- NbNi2 [Immm], +3.6% biaxial strain in the (001) plane: vdW-DF-cx (remark: doubtful: the differences between the cells may be largely numerical noise or rounding) lowest optical phonon at the zone centre (negative if imaginary) 145.8 cm⁻¹